First-principles data

[r2SCAN+rVV10] HgGeS (Cmc2_1, #36): density = 6.93 g cm⁻³, energy above the lowest-energy combination of other phases = 67 meV per atom, atomization energy per atom = 2.74 eV/atom